DFT results

[PBE+D3(BJ)] AgCuF4 (P21/c): unit-cell parameter a = 5.078 Å, b lattice parameter = 5.453 Å, lattice constant c = 5.729 Å, ρ_calc = 5.202 g cm⁻³, mean nearest-neighbour (NN) spacing = 1.915 Å, conventional-cell β = 95.41 degrees
[PBE] CrTiC₂ (No. 166), neutral vacant Ti site, simulation box of 28 atoms: density of states N(E) averaged over approximately E_F ± 0.4 eV = 0.483 states/eV per atom
[PW91] TiHfO₄ (No. 109), (110)-oriented surface, slab thickness = 4.7 Å (remark: doubtful: it includes the strain energy of another functional's geometry): surface energy σ = 0.9 J m⁻²
[PBE+D3(BJ)] TaSnSe4 (P2/m): unit-cell parameter a = 5.912 Å, b lattice parameter = 3.629 Å, lattice constant c = 6.773 Å, ρ_calc = 7.036 g cm⁻³, mean nearest-neighbour (NN) spacing = 2.621 Å, conventional-cell β = 91.32 degrees
[PET-OMat-S (machine-learned potential)] SnSi₄C₃Ge₂ (No. 8), As at the Ge position (site 2 of 2), on 1 of 6 sublattice sites: energy of substitution = -0.2 eV
[PBE] Sn₃HfS₄Se₂Te₂, two-dimensional crystal: density of states N(E) averaged over approximately E_F ± 0.4 eV = 0.253 states/eV per atom, enthalpy of mixing from the two-dimensional end members Sn₂S₂SeTe and Hf₂S₂SeTe of the same structure type = 14.62 meV atom⁻¹
[HSE06] zinc-blende SnC: theoretical largest gap near E_F = 1.588 eV, theoretical HOMO-LUMO gap = 1.588 eV
[PBEsol] PbPtTh (No. 189): volume = 24 Å³/atom
[PBE+D3] MgGaInO₄ (No. 160), (112̄0)-oriented surface, slab thickness = 8.3 Å: theoretical band gap = 1.9 eV
[LDA] ScCdInO4 (R3m), (11-20) surface, 8.5 Å film: EA = 4.2 eV
[PBEsol] Zr3WO8 (P1): mean separation ⟨d⟩ between tungsten and its 7 closest neighbors = 2.074 Å
[MACE-MPA-0+D3(BJ) (machine-learned potential)] Zr₃HfO₈ (No. 121): frequency of the highest optical mode at Γ in the computed cell = 684.9 cm⁻¹, alloy formation enthalpy from the P42/nmc parent compounds ZrO₂ and HfO₂ = 0.572 meV atom⁻¹
[PBEsol] CsCl, (001)-oriented film, ~14 Å thick, outermost Cs replaced by Tl: EA = 2.8 eV
[MACE-MPA-0 (machine-learned potential)] FeTiCl₆ (No. 146), two-dimensional crystal, layer count 1 (remark: doubtful: it includes the strain energy of another functional's geometry): formation energy per atom = -1.3 eV per atom
[PBEsol] ZnCdS₂ (No. 156), (112̄0)-oriented surface, slab thickness = 5.9 Å: surface energy σ = 0.4 J m⁻²
[PBEsol] KRbSe₃ (No. 1), As at the Se position (site 2 of 4), on 1 of 18 sublattice sites: theoretical largest gap near E_F = 0.766 eV, theoretical HOMO-LUMO gap = 0.000 eV
[r2SCAN] Al, (0001)-oriented film, thickness t ≈ 12 Å: WF = 4.1 eV
[HSE06@PBE] Sn₂CdBeP₄ (No. 82), (100)-oriented surface, slab thickness = 5.7 Å: theoretical direct band gap = 1.602 eV
[rVV10] rock-salt HfC (Fm-3m), (001) surface, 11.6 Å film (remark: doubtful: it includes the strain energy of another functional's geometry): surface energy σ = 2.0 J m⁻²; vs lab value: HfC (phase not stated): mean surface energy = 2.13 J/m² (1723 K, multiphase equilibrium)
[PBE+D3(BJ)] BiSbSe₂Te (No. 160), two-dimensional crystal, 2-layer: mean nearest-neighbour (NN) spacing = 2.900 Å, vertical distance between the top and bottom atoms = 16.86 Å, average interlayer spacing = 9.638 Å
[PBEsol] IrCo, (001) film, about 9 Å thick ({311} on the underlying cubic axes), with Ru for the outermost Ir: mean nearest-neighbour (NN) spacing = 2.459 Å, vertical distance between the top and bottom atoms = 7.159 Å, nearest-neighbor distance between a substituted site and the rest of the film = 2.403 Å
[rev-vdW-DF2] PtSn4 (Ccce), (001) surface, 12.8 Å film (remark: doubtful: it includes the strain energy of another functional's geometry): surface energy σ = 0.8 J m⁻²
[PBE+D3(BJ)] 1T-PtSe2 (P-3m1), As substituting for Se, under +1.6% of biaxial strain in the (0001) plane, 1 in 18: density of states N(E) averaged over approximately E_F ± 0.4 eV = 0.244 states/eV per atom
[PBEsol] BaGe₃ (No. 194), (101̄1)-oriented surface, slab thickness = 7.7 Å: surface energy σ = 0.5 J m⁻²
[PBE] AlN, (0001) film, about 15 Å thick: ionisation energy = 5.2 eV
[r2SCAN] ZnMgSSe (No. 156) (remark: doubtful: it includes the strain energy of another functional's geometry): formation energy per atom = -1.2 eV per atom
[r2SCAN+D3(BJ)-ATM] ZnCdTe₂ (No. 156), Sb at the Cd position (site 3 of 3), on 1 of 12 sublattice sites (remark: doubtful: the moment doesn't fit the electron count, so bands are partly filled on this k-mesh): total spin moment per cell = 0.772 μB, largest local magnetic moment (spin contribution) = 0.229 μB
[HSE06@PBE] Mg₂CaSb₂, (0001)-oriented film, ~8 Å thick, outermost Mg replaced by Zn: ionisation energy = 5.4 eV
[PBEsol] corundum-type Ga₂O₃, (0001)-oriented surface, slab thickness = 9.0 Å: EA = 4.1 eV; vs lab value: Ga2O3 (C2/m): electron affinity = 4 eV (approximate)
[LDA] Ni₃Co (No. 194), (0001)-oriented surface, slab thickness = 4.0 Å: WF = 5.3 eV
[PBEsol] In2Al2AsSb3 (Pm), neutral Al vacancy (site 1 of 4), 32-atom cell: theoretical HOMO-LUMO gap = 0.000 eV
[revTPSS] InScO₃ (No. 148), neutral vacant Sc site, simulation box of 40 atoms: total spin moment per cell = 3 μB, largest local magnetic moment (spin contribution) = 0.519 μB